Calculated properties

K2PbSSe (space group P-1), neutral vacant Se site, 30-atom cell by HSE12s -> calculated largest eigenvalue gap in the neighborhood of the Fermi level 1.261 eV, calculated energy gap between occupied and unoccupied states 0.563 eV